Simulation summary

amorphous mixed oxide of indium, gallium and zinc in the atomic proportions 1:3:6, O atom (neighbours Ga at 1.82 Å (which has 4 O), Zn at 1.97 Å (5 O), In at 2.03 Å (6 O)), defect-free, quenched sample 4, 1 eV broadening, energy scale calibrated to ZnO's measured peak by r²SCAN with half a core hole (remark: such values missed their lab check; a learned potential made the glass) → leading-edge position of the O K-edge XAS at σ_abs = 0.25 Mb 531.73 eV, center of gravity of the O K-edge absorption from 528 to 548 eV 538.94 eV, photon energy of the 1st of 3 absorption maxima at the oxygen K edge 534.4 eV, O K-edge NEXAFS peak energy (2nd peak out of 3) 537.0 eV, O K-edge absorption peak energy (3rd of 3 peaks) 543.8 eV
low-density amorphous InGaZnO4 (5.24 g/cm³), O atom (bonded to 1 In, 1 Ga and 1 Zn; 2.50 Å from the defect) at interstitial H (charge +1; as a hydroxyl; nearest metals Ga at 2.4 Å, Zn at 2.5 Å, In at 2.9 Å, Zn at 2.9 Å and Zn at 3.0 Å) by HSE06 on r²SCAN geometries (remark: such values missed their lab check; a learned potential made the glass; includes a lasting rearrangement of the glass) → C_Q(¹⁷O) 5.03 MHz
wurtzite-type AlN with lutetium substituted on 33.3% of the cation sites, (0001) film at 0% biaxial strain, one quasi-random Al32Lu16N48 cell by DFT-LDA (remark: not checked against measurements) → ε_11^S (static, ⊥ c) 9.63, ε_zz (static, z ∥ c) at constant strain 12.62
OH_ads → H_ads + O_ads on TiN(100), N/Ti-terminated by RPBE//rev-vdW-DF2 → E_TS − E_IS, with the adsorbed reactant as initial state 1.15 eV
H at an interstitial site in a-Ga2O3, charge -1, with H bonded to Ga at 1.55 Å, and 2.28 Å from the nearest O by r²SCAN (remark: a learned potential made the glass; this method's wavenumbers just missed their lab check) → highest harmonic wavenumber of H 2029 cm-1, Bader charge of H -0.45 e
h-BN (space group P63/mmc), vacancy of B next to a vacancy of N, at the measured lattice, charge -1, spin 1/2, about C2v symmetry, nucleus: N with 2 B at 1.39 to 1.40 Å, with the most spin, mean of 2 alike by PBEsol on HSE06 geometries (remark: the sign means little, as η is near 1) → C_Q(¹⁴N) -0.95 MHz
CH3CCHCCH2* → CH2CCHCCH2* + H* on Al/Sc-terminated Al3Sc(111) by RPBE//rev-vdW-DF2 → E_TS − E_IS, with the adsorbed reactant as initial state 0.92 eV
Hf in place of Zr at the 180° domain wall on (100) in polar orthorhombic (Pca21) ZrO2, with the tetragonal pattern kept and the polar layers in register, charge 0, defect at (0, 0, 0) of the non-polar parent's cell, one defect per 51 Å² of wall by PBEsol on r²SCAN+rVV10 geometries (remark: not checked against measurements; the fixed cell favours places midway through a step) → trapping energy of the defect at the domain wall, positive if attractive -0.001 eV
perovskite SrTiO3, (110) film at -0.5% biaxial strain, space group Cm by DD-PBE0 on r²SCAN+rVV10 geometries (remark: not checked against measurements; its symmetry isn't settled) → calculated bandgap energy 3.38 eV
splitting of chemisorbed CH2C(CH2)N into adsorbed CH2C(CH)N and a hydrogen adatom on Al-terminated θ-CuAl2(001) by rev-vdW-DF2 (remark: the surface itself rearranges) → d(C–H) at the transition state for the bond being cleaved 1.77 angstrom, TS imaginary mode frequency with a frozen slab (absolute value) 497 cm-1, transition-state net Bader charge of the adsorbate -2.93 e, ΔZPE‡ (forward) -0.21 eV
β-silicon nitride (space group P63/m), C-vacancy pair (CN–VN), in its lowest form at each charge by HSE (remark: the supercell may bias an open shell's anisotropy; not checked against measurements) → lowest of the three principal elastic dipole components, charge -1, Fermi level pinned to the VBM (positive = lattice dilation) -9.3 eV, median eigenvalue of P_ij for q = -1 and E_F = E_v (positive = lattice expansion) 3.2 eV, maximum eigenvalue of the elastic dipole tensor P_ij for q = -1 and E_F = E_VBM (positive = expansive) 9.3 eV
dissociative (e,2e) ionization of gas-phase Bi(SH) to Bi⁺ and neutral SH by CCSD(T)//ωB97X-D3(BJ) (remark: not checked against measurements; an atom's spin-orbit lowering may be too small) → reaction threshold energy from thermochemistry at 0 K 9.43 eV
the gas-phase dissociative ionization e⁻ + AuMe(PF3) → Au(PF3) + CH3⁺ + 2 e⁻ by B2GP-PLYP-D3(BJ)//ωB97X-D3(BJ) (remark: not checked against measurements) → reaction threshold energy from thermochemistry at 0 K 13.12 eV
arsenic atom replacing selenium in a free-standing InSe monolayer by r²SCAN+rVV10 + SOC (remark: such values missed their lab check) → (+/0) CTL above the VBM -0.11 eV, (+/0) CTL below the CBM 2.16 eV, vacuum-aligned ε(+1/0) -6.35 eV, (0/-) CTL above the VBM 0.90 eV, (0/-) CTL below the CBM 1.15 eV, vacuum-aligned ε(0/-1) -5.34 eV
BH2OC(CH3)(CHC(CH3)(O)) adsorbed on Ru(0001) by detailed balance with unit sticking on optB88-vdW//rev-vdW-DF2 (remark: the same calculation in rev-vdW-DF2 missed its lab check on binding energies) → log10(k_des/s⁻¹) at 200 °C -7.9, log10(k_des/s⁻¹) at 300 °C -3.1, log10(k_des/s⁻¹) at 400 °C 0.2
gas-phase dissociative ionization e⁻ + Hmmp → CH3OCHC(CH3)2OH⁺ + H + 2 e⁻, parent molecule: 1-methoxy-2-methyl-2-propanol by B2GP-PLYP-D3(BJ)//ωB97X-D3(BJ) (remark: this method's mean absolute error is over its lab check's limit) → reaction threshold energy from thermochemistry at 0 K 10.27 eV